Calculated properties

Within r2SCAN, an O atom (bonded to 3 In; 3.92 Å from the defect) at an O vacancy holding one H (charge +1; as H on metal; the missing O was bonded to 4 In; nearest metals In at 2.1 Å, In at 2.3 Å, In at 2.5 Å, In at 2.6 Å and Ga at 3.3 Å) in amorphous multicomponent oxide with In, Ga and Zn cations in a mole ratio of 4:1:1 (remark: such values missed their lab check; a learned potential made the glass) is found to have a quadrupole coupling C_Q of ¹⁷O of 4.08 MHz and a field-gradient asymmetry η of 0.42.
Within r2SCAN, an O atom (bonded to 1 In and 2 Ga; 3.16 Å from the defect) at an O vacancy holding two H (charge 0; as two H on metals; the missing O was bonded to 1 In, 2 Ga and 1 Zn; nearest metals Ga at 2.0 Å, Ga at 2.2 Å, In at 2.3 Å, Zn at 2.8 Å and Ga at 3.4 Å) in amorphous In-Ga-Zn oxide (In:Ga:Zn = 2:3:1) (remark: such values missed their lab check; a learned potential made the glass) is found to have a quadrupole coupling C_Q of ¹⁷O of 4.99 MHz and a field-gradient asymmetry η of 0.55.